ordered Ga₀.₇₅Al₀.₂₅N in Pm, Fe-for-Al substitution (Fe_Al) by r2SCAN, against HSE06's band edges → donor ionization energy ΔE_D from the conduction band edge 3.09 eV, defect acceptor level above the valence band edge 3.19 eV, depth of the deepest CTL from the closest band edge 0.62 eV
Sc₄Sb₃S in Cmmm by r2SCAN+rVV10 → ΔE_f -1.3 eV per atom
Ta8B11 in Imm2 by r²SCAN → net spin moment 0.0 μ_B/atom
Sr2Bi2Se5 in P-3m1, (0001) surface by the study of adsorption in HSE06+D4 (starting from r2SCAN+rVV10's structures) → CO adsorption energy (HSE06+D4) -0.06 eV
ordered GeSe₀.₈₇₅S₀.₁₂₅ in P1̄, orbitals: Ge S Se by r2SCAN+rVV10 → Ge s-orbital character of the CBM in the freestanding monolayer 1 %, Ge p-orbital character of the CBM in the freestanding monolayer 69 %, S s-orbital character of the CBM in the freestanding monolayer 1 %, S p-orbital character of the CBM in the freestanding monolayer 2 %, Se s-orbital character of the CBM in the freestanding monolayer 8 %, Se p-orbital character of the CBM in the freestanding monolayer 16 %
ThSbSe in P4/nmm by RPA on RPBE's orbitals, for r2SCAN+rVV10's lowest face → RPA surface energy 0.74 J/m2
ThMn2Ge2 in I4/mmm by r²SCAN → lowest energy change on exchanging the positions of two dissimilar atoms 2.85 eV
Cs12Pb11ZnBr24Cl12 in C2/m, no spin by HSEsol → ρ 4.89 g cm⁻³
zinc-blende ZnSe, Ni interstitial (Niᵢ) by the study of a defect (r2SCAN, against HSE06's band edges) → defect formation energy for a midgap Fermi level, minimized over the allowed atomic chemical potentials 1.97 eV, midgap interstitial formation energy E_form relative to the elemental phase 1.97 eV
LaGd₇Nb₈O₃₂ in C2 by HSE06 → calculated energy gap including spin-orbit interaction 5.25 eV
ZrNbAl₆(1 1 2) in P4/mmm by r2SCAN+rVV10 → surface energy 1.9 J/m2
Hf2TiO6 in P42/mnm by HSE06 → calculated electronic band gap 4.3 eV
cubic perovskite BaTiO₃ by r2SCAN+rVV10 → B_0 186 GPa [measured: bulk modulus = 200 GPa (cubic perovskite)]
CoAl₂O₄ spinel by HSE06, on the structure from r2SCAN+U, of the electrons alone, at long wavelengths → real part of the refractive index 1.816, birefringence Δn 0.000 [measured: refractive index = 1.74 (298 K, blue light)]
SiTe in Pnma by r2SCAN+D4 → modulus of rigidity 13 GPa, Young's modulus of elasticity 32 GPa
beta-Ga₂O₃, Ni interstitial (Niᵢ) by the study of a defect (r2SCAN, against HSE06's band edges) → defect formation energy for a midgap Fermi level, minimized over the allowed atomic chemical potentials 2.16 eV, midgap interstitial formation energy E_form relative to the elemental phase 2.16 eV
Ag2AsSe3 in Imm2, neutral Ag vacancy, Ag-rich by r2SCAN+rVV10 → ΔE_f 0.7 eV
ordered Bi₂Te₁.₅Se₁.₅ in R3m, Al interstitial (Alᵢ) by the study of a defect (r2SCAN+rVV10, against HSE06's band edges) → defect formation energy for a midgap Fermi level, minimized over the allowed atomic chemical potentials 0.44 eV, midgap interstitial formation energy E_form relative to the elemental phase -1.08 eV
Cu₂₀O₈(AsO₄)₇(PO₄) in P1 by r2SCAN+U → modulus of rigidity 45 GPa, Young's modulus of elasticity 116 GPa
Pr₃SiS₂ in Immm, no spin by r2SCAN+rVV10 → ΔE_f -1.9 eV per atom
BaTeO4 in P21/c, (110) surface by r²SCAN → surface energy 0.6 J/m2
KNaLaTaO5 in P4/nmm by r²SCAN → ρ 5.51 g cm⁻³, E_hull (compound itself excluded from the hull) -22 meV/atom, atomisation energy per atom 6.11 eV per atom
Cu₂CdGeTe₃S in Cm by r2SCAN+rVV10 → ΔE_f -0.3 eV per atom
Ti₆Sn₂P in P6̄2m by r²SCAN → B_0 128 GPa